Simulation summary

compound & space group & system & method & remark & result & observed \\
\hline
Pd$_{8}$GaGe$_{2}$ & Immm, orthorhombic & Cd replacing Pd (next to 2 Ga, 2 Ge and 7 Pd), 4.17% Cd & r²SCAN & - & D(E) averaged from about 0.4 eV below to about 0.4 eV above E$_{F}$ 0.303 states/eV per atom & - \\
Fe$_{4}$Ir & I4/m, tetragonal & - & PET-OMat-S (machine-learned potential) & - & bulk modulus 142 GPa & - \\
Mg4Cd4S4Te3Se & I4/mmm & - & PET-MAD-S 1.6 (machine-learned potential) & - & E$_{f}$ -0.90 eV/atom & - \\
Ti4NbMoSi2 & Pm & - & PET-MAD-S 1.6 (machine-learned potential) & - & bulk modulus 143 GPa & - \\
ordered CsNa$_{1.5}$Li$_{0.5}$As & Pm, monoclinic & neutral Cs vacancy (site 2 of 2), 32-atom cell & GGA-PBEsol & doubtful & total spin moment per cell 0.123 Bohr magnetons; largest atomic spin magnetic moment 0.017 Bohr magnetons & - \\
roquesite (CuInS$_{2}$) & - & B replacing Cu, 1 in 8 & SOGGA11 & - & calculated E$_{LUMO}$ − E$_{HOMO}$ 0.000 eV & - \\
ordered Cd$_{0.75}$Hg$_{0.25}$Te & I$\bar{4}$2m, tetragonal & Al replacing Cd (site 2 of 2), 1 in 15 & HSE & - & calculated max. energy gap near E$_{F}$ 1.035 eV; calculated E$_{LUMO}$ − E$_{HOMO}$ 0.000 eV & Cd0.75Hg0.25Te (alloy, F-43m): optical gap = 1.03 eV (film, electrodeposited, annealed at 300 C, optical absorption) \\
YCuAs$_{2}$ & I4/mmm, tetragonal & (100)-oriented surface, 5.8 Å film & r²SCAN & - & mean nearest-neighbor separation 2.579 Å; film thickness measured between the outermost atomic centers 4.845 Å; shortest nearest-neighbor distance 2.341 Å & - \\
PdCu$_{4}$Sb & F$\bar{4}$3m, cubic & Co replacing Cu, 1 in 16 & HSE & doubtful: the cell isn't fully relaxed & D(E) averaged from about 0.4 eV below to about 0.4 eV above E$_{F}$ 0.329 states/eV per atom; near-E$_{F}$ spin polarization -0.45 %; total spin moment per cell 2.239 Bohr magnetons; largest atomic spin magnetic moment 2.249 Bohr magnetons & - \\
PdAu$_{6}$In$_{2}$ & C2/m, monoclinic & (001)-oriented surface, 8.0 Å film & HSE & - & D(E) averaged from about 0.2 eV below to about 0.2 eV above E$_{F}$ 0.305 states/eV per atom & - \\
SnSi$_{2}$Ge$_{3}$ & P2$_{1}$, monoclinic & - & GGA-PBEsol & - & D(E) averaged from about 0.4 eV below to about 0.4 eV above E$_{F}$ 0.117 states/eV per atom & - \\
Cd8S2Se5Te & Cm & neutral Te-on-Se antisite (site 5 of 5), 32-atom cell & r2SCAN+D4 & - & calculated max. energy gap near E$_{F}$ 0.809 eV; calculated E$_{LUMO}$ − E$_{HOMO}$ 0.809 eV & - \\
IrRh$_{2}$Co$_{4}$ & C2/m, monoclinic & (100)-oriented surface, 8.5 Å film & r²SCAN & - & D(E) averaged from about 0.2 eV below to about 0.2 eV above E$_{F}$ 0.957 states/eV per atom; near-E$_{F}$ spin polarization -50.73 %; largest atomic spin magnetic moment 2.094 Bohr magnetons & - \\
Sr2CoCuP2 & P-6m2 & - & HSE12s & doubtful: the run may have ended in a false, metastable or unconverged electronic or spin state & calculated band gap E$_{g}$ 0.00 eV & - \\
LiCaSb & Pnma & Cd substituting for Li, 1 in 8 & MVS & - & calculated E$_{LUMO}$ − E$_{HOMO}$ 0.000 eV & - \\
Fe$_{5}$Ir$_{4}$ & I4/mmm, tetragonal & - & PBEsol+DMFT & - & maximum PM-phase persistent d-shell moment 1.704 Bohr magnetons; maximum instantaneous local moment of a d shell 2.388 Bohr magnetons; ratio of the quasiparticle effective mass to the band mass 3.344 & - \\
RhCoPt$_{2}$ & R$\bar{3}$m, rhombohedral & (10$\bar{1}$0)-oriented surface, 7.8 Å film & r²SCAN & doubtful & surface energy γ 2.10 J m-2 & - \\
CaPdNi$_{2}$ & R$\bar{3}$m, rhombohedral & neutral Ca vacancy (6-fold site), 36-atom cell & HSE12 & - & D(E) averaged from about 0.4 eV below to about 0.4 eV above E$_{F}$ 0.255 states/eV per atom; near-E$_{F}$ spin polarization -18.92 %; total spin moment per cell 15.11 Bohr magnetons; largest atomic spin magnetic moment 0.978 Bohr magnetons & - \\
HfV$_{2}$O$_{6}$ & C2/m, monoclinic & (110)-oriented surface, 6.5 Å film & GGA-PBEsol & - & magnetic moment per atom 0.22 μB/atom & - \\
Sn3Ge4C & P3m1 & (11-20) surface, 8.1 Å film & r2SCAN+rVV10 & - & D(E) averaged from about 0.2 eV below to about 0.2 eV above E$_{F}$ 0.343 states/eV per atom & - \\
Cu$_{2}$SiO$_{3}$ & Cmc2$_{1}$, orthorhombic & - & GGA-PBEsol & doubtful: it relaxed to a cell whose proportions differ from the given one's by over 8% & harmonic mean of the directional hole effective masses 1.693 m_0; G$_{VRH}$ 20.45 GPa; Hill Young's modulus E$_{H}$ 55.62 GPa; ν$_{H}$ 0.360; v$_{L}$ (polycrystal) 4.417 km/s & - \\
YVO3 & Pnma & (100) surface, 5.6 Å film & HSE & - & mean nearest-neighbor separation 1.971 Å; film thickness measured between the outermost atomic centers 4.594 Å; shortest nearest-neighbor distance 1.868 Å & - \\
Li$_{2}$TlCl$_{3}$ & Immm, orthorhombic & (010)-oriented surface, 7.7 Å film & HSE & - & mean nearest-neighbor separation 2.536 Å; film thickness measured between the outermost atomic centers 5.400 Å; shortest nearest-neighbor distance 2.346 Å & - \\
UAu2 & P6/mmm & (10-10) surface, 4.1 Å film & GGA-PBEsol & not the ground state & mean nearest-neighbor separation 2.913 Å; film thickness measured between the outermost atomic centers 2.903 Å; shortest nearest-neighbor distance 2.903 Å & - \\